Calculated properties

When the Ca_Ga–Li_Ga pair in wurtzite GaN in P63mc (charge -2, spin 1/2, about Cs symmetry, nucleus: Ga with 4 N at 1.90 to 1.96 Å, 1.9 Å from the atom with the most spin, mean of 2 alike) is calculated with DFT-HSE06, the ⁶⁹Ga quadrupole coupling constant is -10.2 MHz, the quadrupolar asymmetry parameter ηQ is 0.52, the spin density integrated over the atom's Voronoi cell is -0.005 electrons, the s-projected spin magnetization within the atom's PAW sphere is -0.006 electrons, the p-projected spin magnetization within the atom's PAW sphere is -0.013 electrons and the d contribution to the site's PAW-sphere spin magnetisation is 0.010 electrons.
When the C_O–Ti_Ga pair in beta-Ga2O3 (charge 0, spin 1/2, on the Ga site with 6 O at a mean 2.00 Å and the O site with 3 Ga at a mean 1.87 Å, about Cs symmetry, nucleus: Ga with 4 O at 1.83 to 1.87 Å, 3.32 Å from the atom with the most spin, mean of 2 alike) is calculated with r²SCAN on HSE06 geometries (remark: this charge is never the stable one), the ⁶⁹Ga quadrupole coupling constant is 13.3 MHz and the spin density integrated over the atom's Voronoi cell is -0.001 electrons.